BaCdSbF (P4/nmm) / HSE06 + spin-orbit coupling / undoped conductivity over relaxation time (600 K) 0.0097 ×10¹⁸ per Ω m s / undoped conductivity over relaxation time (900 K) 0.14 ×10¹⁸ per Ω m s
antifluorite potassium hexachloroplatinate(IV) / r2SCAN + spin-orbit coupling / undoped conductivity over relaxation time (900 K) 0.00019 ×10¹⁸ per Ω m s
CdZnTeSe (I2$_{1}$2$_{1}$2$_{1}$) / r2SCAN + spin-orbit coupling (remark: The undoped crystal's own electrons and holes change the coefficient by 10 μV/K or more up to 10¹⁸ per cm³ at 900 K, and the second set's often at heavier doping and lower temperature too. Those values hang on the gap, and on giving electrons and holes the same relaxation time. r2SCAN usually makes a gap too narrow. HSE06 gives these bands a gap of 1.41 eV) / undoped conductivity over relaxation time (600 K) 0.00018 ×10¹⁸ per Ω m s / undoped conductivity over relaxation time (900 K) 0.0087 ×10¹⁸ per Ω m s
copper barium tin selenide (BaCu$_{2}$SnSe$_{4}$) (Ama2) / r2SCAN + spin-orbit coupling (remark: The undoped crystal's own electrons and holes change the coefficient by 10 μV/K or more up to 10¹⁹ per cm³ at 900 K, and the second set's often at heavier doping and lower temperature too. Those values, of which some even have their sign reversed, hang on the gap, and on giving electrons and holes the same relaxation time. r2SCAN usually makes a gap too narrow. HSE06 gives these bands a gap of 1.50 eV) / undoped conductivity over relaxation time (a, 600 K) 0.0033 ×10¹⁸ per Ω m s / undoped conductivity over relaxation time (a, 900 K) 0.078 ×10¹⁸ per Ω m s / undoped conductivity over relaxation time (b, 600 K) 0.0016 ×10¹⁸ per Ω m s / undoped conductivity over relaxation time (b, 900 K) 0.031 ×10¹⁸ per Ω m s / undoped conductivity over relaxation time (c, 600 K) 0.0043 ×10¹⁸ per Ω m s / undoped conductivity over relaxation time (c, 900 K) 0.095 ×10¹⁸ per Ω m s
Sn$_{3}$Se$_{2}$S$_{2}$ (C2/m) / r2SCAN + spin-orbit coupling (remark: The undoped crystal's own electrons and holes change the coefficient by 10 μV/K or more up to 10¹⁸ per cm³ at 600 K and up to 10¹⁹ at 900 K, and the second set's often at heavier doping and lower temperature too. Those values, of which some even have their sign reversed, hang on the gap, and on giving electrons and holes the same relaxation time. r2SCAN usually makes a gap too narrow. HSE06 gives these bands a gap of 0.94 eV) / undoped conductivity over relaxation time (third, 300 K) 1e-05 ×10¹⁸ per Ω m s / undoped conductivity over relaxation time (third, 600 K) 0.0095 ×10¹⁸ per Ω m s / undoped conductivity over relaxation time (third, 900 K) 0.11 ×10¹⁸ per Ω m s
DyNiBi (F-43m) / r2SCAN + spin-orbit coupling (remark: The undoped crystal's own electrons and holes change the coefficient by 10 μV/K or more up to 10¹⁸ per cm³ at 300 K, up to 10¹⁹ at 600 K and up to 10²⁰ at 900 K, and the second set's often at heavier doping and lower temperature too. Those values, of which some even have their sign reversed, hang on the gap, and on giving electrons and holes the same relaxation time. In the DFT code and without spin-orbit coupling, HSE06 gives these bands a gap of 0.31 eV) / undoped conductivity over relaxation time (300 K) 0.030 ×10¹⁸ per Ω m s / undoped conductivity over relaxation time (600 K) 0.92 ×10¹⁸ per Ω m s / undoped conductivity over relaxation time (900 K) 3.6 ×10¹⁸ per Ω m s
β-Na2S2 (P63/mmc) / r2SCAN + spin-orbit coupling / undoped conductivity over relaxation time (900 K) 0.00049 ×10¹⁸ per Ω m s
Mg$_{6}$Ge$_{2}$Si (Immm) / HSE06 + spin-orbit coupling / undoped conductivity over relaxation time (a, 300 K) 0.00028 ×10¹⁸ per Ω m s / undoped conductivity over relaxation time (a, 600 K) 0.086 ×10¹⁸ per Ω m s / undoped conductivity over relaxation time (a, 900 K) 0.77 ×10¹⁸ per Ω m s / undoped conductivity over relaxation time (b, 300 K) 0.00029 ×10¹⁸ per Ω m s / undoped conductivity over relaxation time (b, 600 K) 0.089 ×10¹⁸ per Ω m s / undoped conductivity over relaxation time (b, 900 K) 0.79 ×10¹⁸ per Ω m s
CuSnSeF (P4/nmm) / r2SCAN + spin-orbit coupling (remark: The undoped crystal's own electrons and holes change the coefficient by 10 μV/K or more up to 10¹⁸ per cm³ at 600 K and up to 10¹⁹ at 900 K, and the second set's often at heavier doping and lower temperature too. Those values, of which some even have their sign reversed, hang on the gap, and on giving electrons and holes the same relaxation time. r2SCAN usually makes a gap too narrow. HSE06 gives these bands a gap of 1.23 eV) / undoped conductivity over relaxation time (600 K) 0.013 ×10¹⁸ per Ω m s / undoped conductivity over relaxation time (900 K) 0.27 ×10¹⁸ per Ω m s
MgTiN$_{2}$ (R$\bar{3}$m) / HSE06 + spin-orbit coupling / undoped conductivity over relaxation time (a, 600 K) 4.5e-05 ×10¹⁸ per Ω m s / undoped conductivity over relaxation time (a, 900 K) 0.0054 ×10¹⁸ per Ω m s / undoped conductivity over relaxation time (c, 600 K) 2.1e-05 ×10¹⁸ per Ω m s / undoped conductivity over relaxation time (c, 900 K) 0.0028 ×10¹⁸ per Ω m s
InMo$_{3}$Se$_{3}$ (P6$_{3}$/m) / HSE06 + spin-orbit coupling / undoped conductivity over relaxation time (a, 300 K) 0.43 ×10¹⁸ per Ω m s / undoped conductivity over relaxation time (a, 600 K) 0.41 ×10¹⁸ per Ω m s / undoped conductivity over relaxation time (a, 900 K) 0.43 ×10¹⁸ per Ω m s / undoped conductivity over relaxation time (c, 300 K) 200 ×10¹⁸ per Ω m s / undoped conductivity over relaxation time (c, 600 K) 220 ×10¹⁸ per Ω m s / undoped conductivity over relaxation time (c, 900 K) 230 ×10¹⁸ per Ω m s
molybdenum dibromide dioxide (MoO$_{2}$Br$_{2}$) (Cc) / r2SCAN + spin-orbit coupling (remark: The undoped crystal's own electrons and holes change the coefficient by 10 μV/K or more up to 10¹⁸ per cm³ at 900 K, and the second set's often at heavier doping and lower temperature too. Those values hang on the gap, and on giving electrons and holes the same relaxation time. r2SCAN usually makes a gap too narrow. HSE06 gives these bands a gap of 1.98 eV) / undoped conductivity over relaxation time (900 K) 0.0019 ×10¹⁸ per Ω m s